first saddle point along the path for aqueous-phase Si–N cleavage by NH2O⁻ in a Si(NHSiH3)2(OH)–NHSiH3 cluster representing silicon nitride, 3 further explicit waters, etchant at 1 mol/L, associative path; at this point: Si-O forms / ωB97M-V/SMD//B3LYP-D4 / Si-N Wiberg bond order (bond to the leaving group): 0.76 / intrinsic atomic orbital charge on the central Si: 1.74 e / intrinsic atomic orbital charge on the leaving N: -1.18 e / Si-O Wiberg bond order (forming bond): 0.17
the second transition state in the aqueous cleavage of the Si-N bond of Si(NHSiH3)3-NH2 (a cluster model of silicon nitride) by H2SO4, 3 further explicit waters, etchant at 1 mol/L, its parts already together, associative path; at this point: 2 H transfers / ωB97M-V/SMD//B3LYP-D4 / Si-N Wiberg bond order (bond to the leaving group): 0.42 / intrinsic atomic orbital charge on the central Si: 1.70 e / intrinsic atomic orbital charge on the leaving N: -0.76 e
sixth transition state in the aqueous cleavage of the Si-N bond of Si(NH2)3-NHSi(OH)3 (a cluster model of silicon nitride) by acid hydrolysis with H3O⁺, 3 further explicit waters, etchant at 1 mol/L, associative path; at this point: Si-N breaks / ωB97M-V/SMD//B3LYP-D4 / Si-N Wiberg bond order (bond to the leaving group): 0.15 / intrinsic atomic orbital charge on the central Si: 1.79 e / intrinsic atomic orbital charge on the leaving N: -1.02 e
second intermediate in the aqueous cleavage of the Si-N bond of Si(NH2)2F-NHSiH3 (a cluster model of silicon nitride) by water, 1 further explicit water, in pure water, associative path; at this point: adduct / ωB97M-V/SMD//B3LYP-D4 / Si-N Wiberg bond order (bond to the leaving group): 0.46 / intrinsic atomic orbital charge on the central Si: 1.82 e / intrinsic atomic orbital charge on the leaving N: -0.96 e / Si-O Wiberg bond order (new bond): 0.80
intermediate in the aqueous cleavage of the Si-N bond of Si(OH)3-NHSiH3 (a cluster model of silicon nitride) by H3PO4, 3 further explicit waters, etchant at 1 mol/L, associative path; at this point: adduct / ωB97M-V/SMD//B3LYP-D4 / Si-N Wiberg bond order (bond to the leaving group): 0.41 / intrinsic atomic orbital charge on the central Si: 1.85 e / intrinsic atomic orbital charge on the leaving N: -0.94 e
second transition state in the aqueous cleavage of the Si-N bond of Si(NH2)(OH)2-N(SiH3)2 (a cluster model of silicon nitride) by water, 3 further explicit waters, in pure water, associative path; at this point: H transfer / ωB97M-V/SMD//B3LYP-D4 / Si-N Wiberg bond order (bond to the leaving group): 0.46 / intrinsic atomic orbital charge on the central Si: 1.83 e / intrinsic atomic orbital charge on the leaving N: -1.18 e
first saddle point along the path for aqueous-phase Si–N cleavage by HF2⁻ in a SiF3–NHSi(OH)3 cluster representing silicon nitride, 3 further explicit waters, etchant at 1 mol/L, associative path; at this point: Si-F forms and H transfer / ωB97M-V/SMD//B3LYP-D4 (remark: the vibrations don't confirm a saddle) / Si-N Wiberg bond order (bond to the leaving group): 0.86 / intrinsic atomic orbital charge on the central Si: 2.07 e / intrinsic atomic orbital charge on the leaving N: -1.25 e
the first transition state in the aqueous cleavage of the Si-N bond of Si(OSiH3)2(NH2)-NHSiH3 (a cluster model of silicon oxynitride) by OH⁻, 3 further explicit waters, etchant at 1 mol/L, associative path; at this point: Si-O forms / ωB97M-V/SMD//B3LYP-D4 / Si-N Wiberg bond order (bond to the leaving group): 0.77 / intrinsic atomic orbital charge on the central Si: 1.82 e / intrinsic atomic orbital charge on the leaving N: -1.19 e / Si-O Wiberg bond order (forming bond): 0.10
the sixth transition state in the aqueous cleavage of the Si-N bond of Si(NH2)2F-NHSiH3 (a cluster model of silicon nitride) by acetic acid, 3 further explicit waters, etchant at 1 mol/L, associative path; at this point: H transfer / ωB97M-V/SMD//B3LYP-D4 / Si-N Wiberg bond order (bond to the leaving group): 0.46 / intrinsic atomic orbital charge on the central Si: 1.79 e / intrinsic atomic orbital charge on the leaving N: -0.93 e
third intermediate in the aqueous cleavage of the Si-N bond of Si(OSiH3)(NH2)2-NHSiH3 (a cluster model of silicon oxynitride) by HF, 3 further explicit waters, etchant at 1 mol/L, associative path; at this point: adduct / ωB97M-V/SMD//B3LYP-D4 / Si-N Wiberg bond order (bond to the leaving group): 0.49 / intrinsic atomic orbital charge on the central Si: 1.80 e / intrinsic atomic orbital charge on the leaving N: -0.97 e / Si-F Wiberg bond order (new bond): 0.50
second transition state in the aqueous cleavage of the Si-N bond of Si(NH2)2F-NHSiH3 (a cluster model of silicon nitride) by F⁻, 1 further explicit water, etchant at 1 mol/L, associative path; at this point: Si-N breaks and H transfer / ωB97M-V/SMD//B3LYP-D4 / Si-N Wiberg bond order (bond to the leaving group): 0.07 / intrinsic atomic orbital charge on the central Si: 1.92 e / intrinsic atomic orbital charge on the leaving N: -1.04 e
first TS in the aqueous-phase, H3PO4-promoted hydrolysis of the Si-N bond of silicon nitride modeled as the cluster Si(NH2)3-N(SiH3)2, 3 further explicit waters, etchant at 1 mol/L, associative path; at this point: Si-O forms / ωB97M-V/SMD//B3LYP-D4 / Si-N Wiberg bond order (bond to the leaving group): 0.73 / intrinsic atomic orbital charge on the central Si: 1.71 e / intrinsic atomic orbital charge on the leaving N: -1.33 e / Si-O Wiberg bond order (forming bond): 0.17
the second intermediate in the aqueous cleavage of the Si-N bond of Si(OH)2F-NHSiH3 (a cluster model of silicon nitride) by OH⁻, 3 further explicit waters, etchant at 1 mol/L, associative path; at this point: adduct / ωB97M-V/SMD//B3LYP-D4 / Si-N Wiberg bond order (bond to the leaving group): 0.38 / intrinsic atomic orbital charge on the central Si: 1.89 e / intrinsic atomic orbital charge on the leaving N: -0.96 e
INT2 for aqueous HF-assisted Si–N hydrolysis of the Si3N4 model cluster SiF3-N(SiH3)2, 3 further explicit waters, etchant at 1 mol/L, associative path; at this point: adduct / ωB97M-V/SMD//B3LYP-D4 / Si-N Wiberg bond order (bond to the leaving group): 0.46 / intrinsic atomic orbital charge on the central Si: 2.05 e / intrinsic atomic orbital charge on the leaving N: -1.12 e
second transition state in the aqueous cleavage of the Si-N bond of Si(NH2)2(OH)-NHSiH3 (a cluster model of silicon nitride) by HF2⁻ with NH4⁺, 3 further explicit waters, etchant at 1 mol/L, its parts already together, associative path; at this point: H transfer / ωB97M-V/SMD//B3LYP-D4 / Si-N Wiberg bond order (bond to the leaving group): 0.79 / intrinsic atomic orbital charge on the central Si: 1.83 e / intrinsic atomic orbital charge on the leaving N: -1.18 e
third intermediate in the aqueous cleavage of the Si-N bond of Si(NH2)F2-NHSiH3 (a cluster model of silicon nitride) by HF with H3O⁺, 3 further explicit waters, etchant at 1 mol/L, its parts already together, associative path; at this point: adduct / ωB97M-V/SMD//B3LYP-D4 / Si-N Wiberg bond order (bond to the leaving group): 0.48 / intrinsic atomic orbital charge on the central Si: 1.96 e / intrinsic atomic orbital charge on the leaving N: -0.93 e / Si-O Wiberg bond order (new bond): 0.77
first transition state in the aqueous cleavage of the Si-N bond of Si(NHSiH3)(OSiH3)(OH)-NHSiH3 (a cluster model of silicon oxynitride) by H3PO4, 3 further explicit waters, etchant at 1 mol/L, associative path; at this point: Si-O forms / ωB97M-V/SMD//B3LYP-D4 / Si-N Wiberg bond order (bond to the leaving group): 0.55 / intrinsic atomic orbital charge on the central Si: 1.84 e / intrinsic atomic orbital charge on the leaving N: -0.95 e / Si-O Wiberg bond order (forming bond): 0.13
third intermediate in the aqueous cleavage of the Si-N bond of Si(NHSiH3)(OH)2-NHSiH3 (a cluster model of silicon nitride) by water (helped by H3PO4), 3 further explicit waters, etchant at 1 mol/L, associative path; at this point: adduct / ωB97M-V/SMD//B3LYP-D4 / Si-N Wiberg bond order (bond to the leaving group): 0.42 / intrinsic atomic orbital charge on the central Si: 1.82 e / intrinsic atomic orbital charge on the leaving N: -0.93 e
the second intermediate in the aqueous cleavage of the Si-N bond of Si(SiH3)(NH2)2-NHSiH3 (a cluster model of silicon-rich nitride) by HF with H3O⁺, 3 further explicit waters, etchant at 1 mol/L, its parts already together, associative path; at this point: adduct / ωB97M-V/SMD//B3LYP-D4 / Si-N Wiberg bond order (bond to the leaving group): 0.64 / intrinsic atomic orbital charge on the central Si: 1.45 e / intrinsic atomic orbital charge on the leaving N: -1.16 e
third transition state in the aqueous cleavage of the Si-N bond of SiF3-NHSiH3 (a cluster model of silicon nitride) by HF with H3PO4, 3 further explicit waters, etchant at 1 mol/L, its parts already together, associative path; at this point: Si-O forms / ωB97M-V/SMD//B3LYP-D4 / Si-N Wiberg bond order (bond to the leaving group): 0.47 / intrinsic atomic orbital charge on the central Si: 2.05 e / intrinsic atomic orbital charge on the leaving N: -0.95 e / Si-O Wiberg bond order (forming bond): 0.05
fifth transition state in the aqueous cleavage of the Si-N bond of Si(NH2)3-N(SiH3)2 (a cluster model of silicon nitride) by HF with HCl, 3 further explicit waters, etchant at 1 mol/L, its parts already together, associative path; at this point: 2 H transfers / ωB97M-V/SMD//B3LYP-D4 / Si-N Wiberg bond order (bond to the leaving group): 0.44 / intrinsic atomic orbital charge on the central Si: 1.76 e / intrinsic atomic orbital charge on the leaving N: -1.10 e
the intermediate in the aqueous cleavage of the Si-N bond of Si(OH)2-NH in the ring Si(OH)2NH(SiH2NH)2 (a cluster model of silicon nitride) by HF, 3 further explicit waters, etchant at 1 mol/L, associative path; at this point: adduct / ωB97M-V/SMD//B3LYP-D4 / Si-N Wiberg bond order (bond to the leaving group): 0.41 / intrinsic atomic orbital charge on the central Si: 1.86 e / intrinsic atomic orbital charge on the leaving N: -0.94 e / Si-F Wiberg bond order (new bond): 0.51
first intermediate along the Si–N bond-breaking pathway for Si(NHSiH3)F2-NHSiH3 (SiN_x cluster model) + H3PO4 in water, 3 further explicit waters, etchant at 1 mol/L, associative path; at this point: adduct / ωB97M-V/SMD//B3LYP-D4 / Si-N Wiberg bond order (bond to the leaving group): 0.79 / intrinsic atomic orbital charge on the central Si: 1.85 e / intrinsic atomic orbital charge on the leaving N: -1.18 e / Si-O Wiberg bond order (new bond): 0.58
the fourth transition state in the aqueous cleavage of the Si-N bond of Si(NH2)(OH)2-N(SiH3)2 (a cluster model of silicon nitride) by acid hydrolysis with H3O⁺, 3 further explicit waters, etchant at 1 mol/L, associative path; at this point: Si-N breaks / ωB97M-V/SMD//B3LYP-D4 / Si-N Wiberg bond order (bond to the leaving group): 0.22 / intrinsic atomic orbital charge on the central Si: 1.87 e / intrinsic atomic orbital charge on the leaving N: -1.13 e
first transition state in the aqueous cleavage of the Si-N bond of Si(OH)3-NH2 (a cluster model of silicon nitride) by HF2⁻ with NH4⁺, 3 further explicit waters, etchant at 1 mol/L, its parts already together, associative path; at this point: Si-F forms / ωB97M-V/SMD//B3LYP-D4 / Si-N Wiberg bond order (bond to the leaving group): 0.51 / intrinsic atomic orbital charge on the central Si: 1.90 e / intrinsic atomic orbital charge on the leaving N: -0.79 e / Si-F Wiberg bond order (forming bond): 0.17
the first transition state in the aqueous cleavage of the Si-N bond of Si(NH2)3-N(SiH3)2 (a cluster model of silicon nitride) by OH⁻ with N(CH3)4⁺, 3 further explicit waters, etchant at 1 mol/L, its parts already together, associative path; at this point: Si-O forms / ωB97M-V/SMD//B3LYP-D4 / Si-N Wiberg bond order (bond to the leaving group): 0.66 / intrinsic atomic orbital charge on the central Si: 1.70 e / intrinsic atomic orbital charge on the leaving N: -1.32 e / Si-O Wiberg bond order (forming bond): 0.16
fourth intermediate in the aqueous cleavage of the Si-N bond of Si(NH2)2F-NH2 (a cluster model of silicon nitride) by H3PO4, 3 further explicit waters, etchant at 1 mol/L, associative path; at this point: adduct / ωB97M-V/SMD//B3LYP-D4 / Si-N Wiberg bond order (bond to the leaving group): 0.50 / intrinsic atomic orbital charge on the central Si: 1.83 e / intrinsic atomic orbital charge on the leaving N: -0.77 e
second transition state in the aqueous cleavage of the Si-N bond of Si(NH2)(OH)2-NHSiH3 (a cluster model of silicon nitride) by HF with H3O⁺, 3 further explicit waters, etchant at 1 mol/L, its parts already together, associative path; at this point: H transfer / ωB97M-V/SMD//B3LYP-D4 / Si-N Wiberg bond order (bond to the leaving group): 0.63 / intrinsic atomic orbital charge on the central Si: 1.88 e / intrinsic atomic orbital charge on the leaving N: -1.09 e
the first intermediate in the aqueous cleavage of the Si-N bond of Si(OH)3-NHSiH3 (a cluster model of silicon nitride) by HF2⁻, 3 further explicit waters, etchant at 1 mol/L, associative path; at this point: adduct / ωB97M-V/SMD//B3LYP-D4 / Si-N Wiberg bond order (bond to the leaving group): 0.70 / intrinsic atomic orbital charge on the central Si: 1.86 e / intrinsic atomic orbital charge on the leaving N: -1.18 e / Si-F Wiberg bond order (new bond): 0.45
second intermediate in the aqueous cleavage of the Si-N bond of SiCl(OH)2-NHSiH3 (a cluster model of nitride with leftover Cl) by HF, 3 further explicit waters, etchant at 1 mol/L, associative path; at this point: adduct / ωB97M-V/SMD//B3LYP-D4 / Si-N Wiberg bond order (bond to the leaving group): 0.43 / intrinsic atomic orbital charge on the central Si: 1.79 e / intrinsic atomic orbital charge on the leaving N: -0.94 e / Si-F Wiberg bond order (new bond): 0.59
the second intermediate in the aqueous cleavage of the Si-N bond of Si(NH2)3-NHSiH3 (a cluster model of silicon nitride) by HF2⁻ with NH4⁺, 3 further explicit waters, etchant at 1 mol/L, its parts already together, associative path; at this point: adduct / ωB97M-V/SMD//B3LYP-D4 / Si-N Wiberg bond order (bond to the leaving group): 0.53 / intrinsic atomic orbital charge on the central Si: 1.77 e / intrinsic atomic orbital charge on the leaving N: -0.98 e / Si-F Wiberg bond order (new bond): 0.49
water-solvated Si(CH2SiH3)(OH)2-NHSiH3, pre-attack state, target bond denoted by the dash / ωB97M-V/SMD//B3LYP-D4 / Si-N Wiberg bond order (bond to the leaving group): 0.77 / intrinsic atomic orbital charge on the central Si: 1.80 e / intrinsic atomic orbital charge on the leaving N: -1.21 e / HOMO energy: -9.756 eV / LUMO energy (may be a diffuse state): 0.785 eV